DFT results

CuNCO (space group Cm) by r2SCAN+rVV10 -> conduction-band effective mass 1.35 m_e
Zn3SiGe2C3S3 (space group P31c) by LDA -> conduction-band effective mass 0.35 m_e
WSSe (space group P3m1), ε_biax = +1.5% in the (0001) plane, all other strains zero by r2SCAN+D3(BJ) -> conduction-band effective mass 0.40 m_e
C28H14O6 (space group P21/c), at 4 GPa by MVS -> conduction-band effective mass 1.91 m_e
BeCd3S4 (space group I-42m), -1% uniaxial strain along [110] by TASK -> conduction-band effective mass 0.25 m_e
BaHfN₂ (space group P4/nmm) by LDA (remark: doubtful) -> conduction-band effective mass 0.28 m_e
MgCd4Zn2Te7 (space group Imm2), +2% uniaxial strain along [100] by r2SCAN -> conduction-band effective mass 0.11 m_e
CsLiTeBr₄Cl₂ (space group C2) by MGGAC -> conduction-band effective mass 1.74 m_e
Rb₂Ga₂As₂O (space group C2/m) by LDA -> conduction-band effective mass 0.25 m_e
barium lithium orthosilicate (Li₂BaSiO₄) (space group I4̄2m), biaxially strained by +2% in the (100) plane by HSE06 -> conduction-band effective mass 0.52 m_e
K₂SrCd₂Te₄ (space group C2/m) by mBEEF (remark: doubtful) -> conduction-band effective mass 0.31 m_e
Hf₂N₂Se (space group Immm) by GLLB-SC (remark: doubtful) -> conduction-band effective mass 0.52 m_e